DFT results

HfTiTe4 (Imma), (110) surface, 8.3 Å film / DFT-HSE06 (remark: doubtful) / conduction band minimum below the vacuum level: 5.0 eV
Zr3Mn3Ir3Si2Ge (Imm2) / DFT-PBEsol / computed bandgap: 0.5 eV
Ir2HfMg(110) (P4/mmm), 6.8 Å thick film / DFT-PBEsol / surface formation energy: 2.2 J/m^2
L12 Ir3Nb, Ru_{Nb}, site fraction 1/8 / DFT-PBEsol / ΔE_sub: 3.2 eV
AlGa4AsSb4 (R3m) / DFT (LDA) (remark: doubtful: it includes the strain energy of another functional's geometry) / formation enthalpy: -0.2 eV atom⁻¹
MgSr3P (Pm-3m), V_{Sr}^{0}, 40-atom host supercell, chemical potentials taken from the elemental phases / PET-OMat-S (machine-learned potential) / defect formation energy: 1.8 eV
Ca5SrSe6 (C2/m), As_{Se} (site 1 of 2), site fraction 1/18 / DFT-PBEsol (remark: doubtful: the moment doesn't fit the electron count, so bands are partly filled on this k-mesh) / computed largest gap near EF: 1.512 eV / computed energy of the lowest unoccupied state relative to the highest occupied state: 0.000 eV
Zr3MoRh2 (P-3m1), Pd substituting for Rh (site 1 of 3), 1 in 12 / r2SCAN+SOC / DOS near EF (about ±0.4 eV): 0.553 states/eV per atom
Ti5Mg(11-20) (P-6m2), 8.8 Å thick film / DFT-r2SCAN / WF: 3.4 eV
FeTl3Cl5 (Fmmm) / MS1 (remark: doubtful) / computed largest gap near EF: 1.068 eV
Pd6TiSc (P4/mmm), V_{Pd}^{0} (next to 8 Pd and 4 Ti), cell size N_atoms = 32 / DFT-r2SCAN (remark: doubtful) / DOS near EF (about ±0.4 eV): 0.419 states/eV per atom
Cr2Ti (Fd-3m) / BLYP / DOS near EF (about ±0.4 eV): 0.790 states/eV per atom
Ir2LaB2C (I4/mmm) / DFT-PBEsol / formation enthalpy: -0.6 eV atom⁻¹
BAl4PSb2As2 (Pm) / DFT-r2SCAN / formation enthalpy: -0.2 eV atom⁻¹
Y2CN2O2 (P-3m1), As substituting for N, 1 in 18 / DFT-HSE06 / computed largest gap near EF: 4.596 eV / computed energy of the lowest unoccupied state relative to the highest occupied state: 4.596 eV
Fe14MnGe (Cmmm) / DFT-r2SCAN / DOS near EF (about ±0.4 eV): 0.696 states/eV per atom / spin polarization P close to the Fermi level: -45.36 % / maximum site-projected spin moment: 3.118 Bohr magnetons